Computed values

| formula | case | theory | remark | result |
|---|---|---|---|---|
| W/o-Hf0.5Zr0.5O2/W stack in short circuit ((001)-oriented Pca2_1 film, (110)-oriented metal) | 8 cation planes thick, ordered alloy, bcc W strained to fit the film, abrupt single-domain model, polarization counted from cubic fluorite, with Zr in place of all the outermost cations at its top interface, at the top electrode | TASK on r²SCAN+rVV10 geometries | the same calculation in r2SCAN+rVV10 missed its lab check; includes any change in the interface's bonding | change in electron barrier height on polarisation reversal (pointing away from the electrode minus towards it) -0.56 eV |
| short-circuited Mo(110)/wurtzite Al0.67Sc0.33N(0001)/Mo(110) capacitor | 8 cation planes thick, ordered alloy with zigzag chains of the rarer cation, bcc Mo strained to fit the film, abrupt single-domain model, with Al in place of all the outermost cations at its top interface, at the top electrode | TASK on r²SCAN+rVV10 geometries | the same calculation in r2SCAN+rVV10 missed its lab check; includes any change in the interface's bonding | change in electron barrier height on polarisation reversal (pointing away from the electrode minus towards it) -0.37 eV |
| short-circuited ZrN(111)/wz-Zn0.67Mg0.33O(0001)/ZrN(111) heterostructure with each electrode terminated by its Zr plane | t = 8 cation layers, cation-ordered alloy (minority species in zigzag chains), ZrN (B1) strained to lattice-match the film, monodomain state | r²SCAN+rVV10 | this method missed its lab check; an interface reacted; carriers spilled into the film in r2SCAN+rVV10, so barriers and fields reflect a pinned band edge, not the interface; includes any change in the interface's bonding | change in electron barrier height on polarisation reversal (pointing away from the electrode minus towards it) 0.83 eV; λ_eff 0.047 Å |
| slab of hexagonal wurtzite Ga0.67Sc0.33N(0001) in contact on both sides with the B-terminated surface of short-circuited TiB2(0001) electrodes | 8 cation layers, chemically ordered alloy with zigzag chains of the minority cation, AlB2-structured TiB2 strained to fit the film, single ferroelectric domain | PBEsol on r²SCAN+rVV10 geometries | the same calculation in r2SCAN+rVV10 missed its lab check; the electrode is strained by up to 5.3%; an electrode reconstructed; an interface reacted; includes any change in the interface's bonding | change in electron barrier height on polarisation reversal (pointing away from the electrode minus towards it) -0.86 eV |
| slab of hexagonal wurtzite Al0.86Sc0.14N(0001) in contact on both sides with the W-terminated surface of short-circuited WN(0001) electrodes | thickness 8 cation layers, zigzag-chain ordering of the minority cation, WN in the NiAs structure strained to the film's in-plane lattice, single domain, abrupt interfaces | TASK on r²SCAN+rVV10 geometries | the same calculation in r2SCAN+rVV10 missed its lab check; includes any change in the interface's bonding | change in electron barrier height on polarisation reversal (pointing away from the electrode minus towards it) -0.81 eV |
| a shorted capacitor of polar (Pca21) Hf0.5Zr0.5O2 (001) between Ti-ended TiN(111) electrodes | 8 cation planes thick, ordered alloy, rock-salt TiN strained to fit the film, abrupt single-domain model, polarization counted from cubic fluorite, with Al in place of the metal of the electrode's first plane at its top interface, at the bottom electrode | r²SCAN+rVV10 | this method missed its lab check; electrons in the film probably pin an interface's barrier; includes any change in the interface's bonding | change in electron barrier height on polarisation reversal (pointing away from the electrode minus towards it) 0.61 eV |
| Ru/o-Hf0.5Zr0.5O2/Ru stack in short circuit ((111)-oriented Pca2_1 film, (0001)-oriented metal) | 6 cation planes thick, ordered alloy, hcp Ru strained to fit the film, single domain, polarization counted from cubic fluorite, with Ga in place of all the outermost cations and 1/2 O removed for each outermost cation at its top interface, at the bottom electrode | PBEsol with a finer k-mesh on r²SCAN+rVV10 geometries | the same calculation in r2SCAN+rVV10 missed its lab check; an interface reacted; includes any change in the interface's bonding | change in electron barrier height on polarisation reversal (pointing away from the electrode minus towards it) -0.13 eV |
| short-circuited ZrN(111)/wz-Ga0.67Sc0.33N(0001)/ZrN(111) heterostructure with each electrode terminated by its Zr plane | t = 8 cation layers, cation-ordered alloy (minority species in zigzag chains), ZrN (B1) strained to lattice-match the film, monodomain state | LDA on r²SCAN+rVV10 geometries | the same calculation in r2SCAN+rVV10 missed its lab check; an interface reacted; carriers spilled into the film in r2SCAN+rVV10, so barriers and fields reflect a pinned band edge, not the interface; includes any change in the interface's bonding | change in electron barrier height on polarisation reversal (pointing away from the electrode minus towards it) -1.19 eV |
| Pca2_1 Hf0.5Zr0.5O2(001) ferroelectric capacitor with TiC(110) top and bottom electrodes in short circuit | 8 cation planes thick, ordered alloy, rock-salt TiC strained to fit the film, single domain, polarization counted from cubic fluorite | PBEsol with a finer k-mesh on r²SCAN+rVV10 geometries | the same calculation in r2SCAN+rVV10 missed its lab check; an electrode reconstructed; an interface reacted; includes any change in the interface's bonding | change in electron barrier height on polarisation reversal (pointing away from the electrode minus towards it) 0.51 eV |
| slab of hexagonal wurtzite Zn0.67Mg0.33O(0001) in contact on both sides with the Zr-terminated surface of short-circuited ZrB2(0001) electrodes | 8 cation layers, chemically ordered alloy with zigzag chains of the minority cation, AlB2-structured ZrB2 strained to fit the film, single ferroelectric domain | PBEsol with a finer k-mesh on r²SCAN+rVV10 geometries | the same calculation in r2SCAN+rVV10 missed its lab check; an interface reacted; sensitive to the k-mesh; carriers spilled into the film in r2SCAN+rVV10, so barriers and fields reflect a pinned band edge, not the interface; includes any change in the interface's bonding | change in electron barrier height on polarisation reversal (pointing away from the electrode minus towards it) -0.46 eV |
| a shorted capacitor of polar (Pca21) Hf0.5Zr0.5O2 (001) between O-ended RuO2(100) electrodes | 8 cation planes thick, ordered alloy, rutile RuO2 strained to fit the film, abrupt single-domain model, polarization counted from cubic fluorite, with 1 O added for each outermost cation at its top interface, at the top electrode | LDA on r²SCAN+rVV10 geometries | the same calculation in r2SCAN+rVV10 missed its lab check; carriers spilled into the film in r2SCAN+rVV10, so barriers and fields reflect a pinned band edge, not the interface; sensitive to spin; includes any change in the interface's bonding | change in electron barrier height on polarisation reversal (pointing away from the electrode minus towards it) -1.16 eV |
| a shorted capacitor of polar (Pca21) Hf0.5Zr0.5O2 (111) between Pt(111) electrodes | 6 cation planes thick, ordered alloy, fcc Pt strained to fit the film, abrupt single-domain model, polarization counted from cubic fluorite, with 1/2 O removed and 1/2 N added for each outermost cation at its top interface, at the top electrode | TASK on r²SCAN+rVV10 geometries | the same calculation in r2SCAN+rVV10 missed its lab check; an electrode reconstructed; includes any change in the interface's bonding | change in electron barrier height on polarisation reversal (pointing away from the electrode minus towards it) -0.15 eV |
| a shorted capacitor of polar (Pca21) HfO2 (001) between Mo(110) electrodes | 8 cation planes thick, bcc Mo strained to fit the film, abrupt single-domain model, polarization counted from cubic fluorite, with 1/2 O removed and 1/2 N added for each outermost cation at its top interface, at the top electrode | PBEsol with a finer k-mesh on r²SCAN+rVV10 geometries | the same calculation in r2SCAN+rVV10 missed its lab check; includes any change in the interface's bonding | change in electron barrier height on polarisation reversal (pointing away from the electrode minus towards it) 0.50 eV |
| short-circuited VN(111)/wz-GaN(0001)/VN(111) heterostructure with each electrode terminated by its V plane | film: 8 cation layers, single domain, electrodes: rock-salt VN strained to film | PBEsol with a finer k-mesh on r²SCAN+rVV10 geometries | the same calculation in r2SCAN+rVV10 missed its lab check; an interface reacted; carriers spilled into the film in r2SCAN+rVV10, so barriers and fields reflect a pinned band edge, not the interface; includes any change in the interface's bonding | change in electron barrier height on polarisation reversal (pointing away from the electrode minus towards it) -1.99 eV |
| short-circuited Pt(111)/wurtzite Al0.67Sc0.33N(0001)/Pt(111) capacitor | 8 cation planes thick, ordered alloy with zigzag chains of the rarer cation, fcc Pt strained to fit the film, abrupt single-domain model, with Ru in place of the metal of the electrode's first plane at its top interface, at the top electrode | LDA on r²SCAN+rVV10 geometries | the same calculation in r2SCAN+rVV10 missed its lab check; an electrode reconstructed; includes any change in the interface's bonding | change in electron barrier height on polarisation reversal (pointing away from the electrode minus towards it) -0.19 eV |
| shorted capacitor of polar (Pca21) Hf0.5Zr0.5O2 (001) on Ti-ended TiN(111) and under Ir(111) | 8 cation planes thick, ordered alloy, rock-salt TiN and fcc Ir strained to fit the film, abrupt single-domain model, polarization counted from cubic fluorite, at the top electrode | spin-polarized r²SCAN+rVV10 on geometries relaxed without spin | the same calculation in r2SCAN+rVV10 missed its lab check; the top electrode is strained by up to 6.9%; includes any change in the interface's bonding | change in electron barrier height on polarisation reversal (pointing away from the electrode minus towards it) -0.84 eV |
| a shorted capacitor of wurtzite Al0.67Sc0.33N (0001) between Ti-ended TiN(111) electrodes | 8 cation planes thick, ordered alloy with zigzag chains of the rarer cation, rock-salt TiN strained to fit the film, abrupt single-domain model, with 1/3 H added for each outermost cation at its top interface, at the bottom electrode | PBEsol with a finer k-mesh on r²SCAN+rVV10 geometries | the same calculation in r2SCAN+rVV10 missed its lab check; the electrode is strained by up to 5.6%; includes any change in the interface's bonding | change in electron barrier height on polarisation reversal (pointing away from the electrode minus towards it) -1.00 eV |
| short-circuited IrAl(001)/wz-Zn0.67Mg0.33O(0001)/IrAl(001) heterostructure with each electrode terminated by its Al plane | 8 cation layers, chemically ordered alloy with zigzag chains of the minority cation, CsCl-structured IrAl strained to fit the film, single ferroelectric domain | LDA on r²SCAN+rVV10 geometries | the same calculation in r2SCAN+rVV10 missed its lab check; the electrode is strained by up to 6.2%; an interface reacted; a band edge is near the Fermi level in r2SCAN+rVV10, so carriers may spill into the film; includes any change in the interface's bonding | change in electron barrier height on polarisation reversal (pointing away from the electrode minus towards it) -0.58 eV |
| polar tetragonal (P4mm) PbTiO3(001) slab between the (001) faces of two short-circuited iron electrodes | single-domain PbO-terminated slab, 17 cation layers thick, bcc Fe constrained to the slab's in-plane lattice, abrupt contacts | PBEsol with a finer k-mesh on r²SCAN+rVV10 geometries | the same calculation in r2SCAN+rVV10 missed its lab check; carriers spilled into the film in r2SCAN+rVV10, so barriers and fields reflect a pinned band edge, not the interface; electrons in the film probably pin an interface's barrier; includes any change in the interface's bonding | change in electron barrier height on polarisation reversal (pointing away from the electrode minus towards it) 0.57 eV |
| short-circuited ZrN(111)/wz-Al0.75Y0.25N(0001)/ZrN(111) heterostructure with each electrode terminated by its Zr plane | ferroelectric: 8 cation layers, single domain, ordering: zigzag minority-cation chains, electrodes: rock-salt ZrN strained to the ferroelectric, interfaces: abrupt | RPBE on r²SCAN+rVV10 geometries | the same calculation in r2SCAN+rVV10 missed its lab check; carriers spilled into the film in r2SCAN+rVV10, so barriers and fields reflect a pinned band edge, not the interface; includes any change in the interface's bonding | change in electron barrier height on polarisation reversal (pointing away from the electrode minus towards it) -1.60 eV |
| short-circuited V(111)/wurtzite AlN(0001)/V(111) capacitor | sharp-interface monodomain model, 8 cation planes, V (bcc, Im-3m) strained to the film's in-plane cell | PBEsol with a finer k-mesh on r²SCAN+rVV10 geometries | the same calculation in r2SCAN+rVV10 missed its lab check; an electrode reconstructed; includes any change in the interface's bonding | change in electron barrier height on polarisation reversal (pointing away from the electrode minus towards it) 0.28 eV |
| Ru/o-ZrO2/Ru stack in short circuit ((111)-oriented Pca2_1 film, (0001)-oriented metal) | 6 cation planes thick, hcp Ru strained to fit the film, abrupt single-domain model, polarization counted from cubic fluorite, with 1 O added for each outermost cation at its top interface, at the bottom electrode | PBEsol with a finer k-mesh on r²SCAN+rVV10 geometries | the same calculation in r2SCAN+rVV10 missed its lab check; includes any change in the interface's bonding | change in electron barrier height on polarisation reversal (pointing away from the electrode minus towards it) -0.27 eV |
| Pca2_1 Hf0.5Zr0.5O2(001) ferroelectric capacitor with RuAl(110) top and bottom electrodes in short circuit | 8 cation planes thick, ordered alloy, CsCl-type RuAl strained to fit the film, abrupt single-domain model, polarization counted from cubic fluorite, with 1/2 O removed and 1/2 F added for each outermost cation at its top interface, at the bottom electrode | LDA on r²SCAN+rVV10 geometries | the same calculation in r2SCAN+rVV10 missed its lab check; includes any change in the interface's bonding | change in electron barrier height on polarisation reversal (pointing away from the electrode minus towards it) -0.02 eV |
| (001)-oriented polar orthorhombic HfO2 (space group Pca2_1) between short-circuited niobium-terminated NbN(111) electrodes | tFE = 8 cation layers, B1-NbN strained to the FE lattice, abrupt monodomain model, P vs. cubic fluorite | TASK on r²SCAN+rVV10 geometries | the same calculation in r2SCAN+rVV10 missed its lab check; includes any change in the interface's bonding | change in electron barrier height on polarisation reversal (pointing away from the electrode minus towards it) -0.90 eV |